Simulation summary

* low-density a-InGaZnO$_4$ model with ρ = 5.24 g·cm⁻³, Zn atom (bonded to 4 O; 2.32 Å from the defect) at an O vacancy (charge +2; the missing O was bonded to 2 Ga and 1 Zn; nearest metals Ga at 1.8 Å, Ga at 2.0 Å, Zn at 2.3 Å, Zn at 3.0 Å and Zn at 3.7 Å): LAK on r2SCAN geometries (remark: such values missed their lab check; a learned potential made the glass; includes a lasting rearrangement of the glass) ⁶⁷Zn quadrupolar coupling constant C_Q -31.1 MHz